Calculated properties

1. InSb in F-43m, in shear on (111) along [11-2], other stresses relaxed: r²SCAN lowest phonon frequency (over a small supercell's wavevectors without the translations, negative if imaginary, at 28% shear strain) 0.91 THz
2. GaAs in F-43m, under a constant hydrostatic pressure of 8 GPa, in tension along [100], other stresses relaxed, stress and strain counted from the hydrostatic state: r²SCAN (remark: past the first instability in r2SCAN) lowest phonon frequency (over a small supercell's wavevectors without the translations, negative if imaginary, at 25% tensile strain) 1.08 THz
3. osmium in P63/mmc, under uniaxial tension along [10-10], all other stress components relaxed: r²SCAN lowest phonon frequency (over a small supercell's wavevectors without the translations, negative if imaginary, at 10% tensile strain) 1.98 THz, lowest phonon frequency (over a small supercell's wavevectors without the translations, negative if imaginary, at 12.5% tensile strain) 1.15 THz
4. nickel trialuminide in Pnma, Fe3C-type structure (c < a < b), uniaxial tension along [001]: r²SCAN lowest phonon frequency (of the zone-centre optical modes, negative if imaginary, at 13.8% tensile strain) 1.89 THz
5. ruthenium monosilicide in Pm-3m, under hydrostatic tension: r²SCAN lowest phonon frequency (over a small supercell's wavevectors without the translations, negative if imaginary, at 4% mean linear strain) 2.37 THz
6. cadmium sulfide in F-43m, under uniaxial tension along [110], all other stress components relaxed: r²SCAN lowest phonon frequency (over a small supercell's wavevectors without the translations, negative if imaginary, at 15% tensile strain) 1.19 THz
7. Ni3Si in Pm-3m, L12 structure, in tension along [110], other stresses relaxed: r²SCAN (remark: past the first instability in r2SCAN) lowest phonon frequency (over a small supercell's wavevectors without the translations, negative if imaginary, at 5% tensile strain) -1.30 THz, lowest phonon frequency (over a small supercell's wavevectors without the translations, negative if imaginary, at 8.1% tensile strain) -2.53 THz
8. cobalt in P63/mmc, one-dimensional strain normal to (10-10), laterally clamped: PBEsol (remark: past the first instability in PBEsol) lowest phonon frequency (over a small supercell's wavevectors without the translations, negative if imaginary, at 15% tensile strain) 2.36 THz, lowest phonon frequency (over a small supercell's wavevectors without the translations, negative if imaginary, at 18% tensile strain) 1.65 THz, lowest phonon frequency (over a small supercell's wavevectors without the translations, negative if imaginary, at 21% tensile strain) 0.86 THz